Simulation summary

Formula & Symmetry & System & Method & Remark & Result \\
\hline
PdAg2K2Te3 & P4/nmm, tetragonal & (001) facet & RPBE & relaxed again to a volume 12% larger than its try's & RPBE adsorption energy of O 1.57 eV \\
W6MgO12 & R-3, rhombohedral & - & HSE06 hybrid DFT & - & calculated minimum direct energy gap 2.17 eV \\
AlMnZr & Imma, orthorhombic & - & r2SCAN meta-GGA & - & signed spin polarisation of the current (majority +, minority −) 19 %; minimum plasma frequency over all directions 2.86 eV; max. eigenvalue of the ωp tensor 3.70 eV; bulk resistivity times mean free path, ρ0λ 16.1 10⁻¹⁶ Ω m²; ρ × λ (best axis) 13.1 10⁻¹⁶ Ω m²; ρλ along the worst axis 18.5 10⁻¹⁶ Ω m² \\
Na2O2 & Cmce, orthorhombic & (111) facet & DFT (PBEsol) & - & E_vac − E_VBM 2.7 eV \\